Simulation summary

Q: What does r2SCAN meta-GGA give for LiNi$_9$O$_{10}$ [No. 2]?
A: The V/N is 9 Å3/atom.

Task: estimate the r2SCAN+rVV10 result for CaMgGeO$_4$ olivine.
Answer: V/N 13 Å3/atom

Q: What does r2SCANh give for Mg2Ga2Te5 [P-3m1]?
A: The V/N is 30 Å3/atom.

Task: estimate the r2SCAN+rVV10 result for Tc3Tl2S2 [C2/m].
Answer: V/N 19 Å3/atom

Task: estimate the r2SCAN+D4 result for SmBiTe$_3$ [No. 160].
Answer: V/N 36 Å3/atom

Task: estimate the r2SCAN+rVV10 result for Hg$_3$HfTe$_2$Cl$_6$ [No. 14].
Answer: V/N 29 Å3/atom

Task: estimate the r2SCAN+U result for IrV3O9 [C2/c].
Answer: V/N 15 Å3/atom

Task: estimate the r2SCAN meta-GGA result for Fe$_3$Ga$_2$ [No. 166].
Answer: V/N 14 Å3/atom